Simulation summary

r²SCAN run on trigonal CrFeLaO₆ in P312 finished: theoretical direct gap E_g^dir = 0.23 eV
HSE run on trigonal BaCaO₄Si in P3m1 finished: theoretical direct gap E_g^dir = 6.09 eV
r2SCANh run on Be2CoS3 in I-4m2 finished: theoretical direct gap E_g^dir = 2.54 eV, calculated density = 3.04 g/cc
HSE run on rhombohedral FMoN₃OSr₃ in R3m finished: theoretical direct gap E_g^dir = 3.27 eV